Simulation summary

At the r²SCAN+rVV10 with HSE06 band edges level, P63/mmc Ti2AlN(0001) deposited on P-3m1 CaZn2P2(0001) (remark: this method failed a lab check: a barrier's change between two metals on one substrate) shows an n-type barrier height of 0.57 eV and a p-type barrier height of 0.93 eV.